Computed values

According to r2SCAN, rhombohedral SrPd₂Sb (space group R-3m) has a phonon-limited in-plane resistivity ρ_ab at 300 K of 15.57 μΩ·cm, a 300 K lattice-scattering resistivity along c of 238.7 μΩ·cm, an electron-phonon coupling parameter of 0.392 and an electronic mean free path at T = 300 K of 7.375 nm.

According to r2SCAN, trigonal Zn₂Ga (space group P-3m1) has a phonon-limited in-plane resistivity ρ_ab at 300 K of 7.243 μΩ·cm, a 300 K lattice-scattering resistivity along c of 11.79 μΩ·cm, an electron-phonon coupling parameter of 0.764 and an electronic mean free path at T = 300 K of 8.899 nm.

According to PBEsol, rhombohedral ZnLaPtAu (space group R3m) (on the lattice of MgLaPtAu) has a phonon-limited in-plane resistivity ρ_ab at 300 K of 16.47 μΩ·cm, a 300 K lattice-scattering resistivity along c of 37.38 μΩ·cm, an electron-phonon coupling parameter of 0.387 and an electronic mean free path at T = 300 K of 8.007 nm.

At the r2SCAN level, VMo5Ge2 (space group P-4m2) shows a phonon-limited in-plane resistivity ρ_ab at 300 K of 21.46 μΩ·cm, a 300 K lattice-scattering resistivity along c of 22.42 μΩ·cm, an electron-phonon coupling parameter of 0.531 and an electronic mean free path at T = 300 K of 5.158 nm.

At the r2SCAN level, rhombohedral LaPdGaSn (space group R3m) shows a phonon-limited in-plane resistivity ρ_ab at 300 K of 24.96 μΩ·cm, a 300 K lattice-scattering resistivity along c of 41.54 μΩ·cm, an electron-phonon coupling parameter of 0.413 and an electronic mean free path at T = 300 K of 6.409 nm.

According to r2SCAN, Ru4RhAl (space group P-6m2) has a phonon-limited in-plane resistivity ρ_ab at 300 K of 19.05 μΩ·cm, a 300 K lattice-scattering resistivity along c of 82.30 μΩ·cm, an electron-phonon coupling parameter of 0.939 and an electronic mean free path at T = 300 K of 3.345 nm.

At the r2SCAN level, TiPd2Cu (space group I4/mmm) (on the lattice of HfPd2Cu) shows a phonon-limited in-plane resistivity ρ_ab at 300 K of 18.72 μΩ·cm, a 300 K lattice-scattering resistivity along c of 12.51 μΩ·cm, an electron-phonon coupling parameter of 0.210 and an electronic mean free path at T = 300 K of 8.974 nm.

According to r2SCAN, TaW5 (space group P-3m1) has a phonon-limited in-plane resistivity ρ_ab at 300 K of 4.243 μΩ·cm, a 300 K lattice-scattering resistivity along c of 4.611 μΩ·cm, an electron-phonon coupling parameter of 0.184 and an electronic mean free path at T = 300 K of 25.48 nm.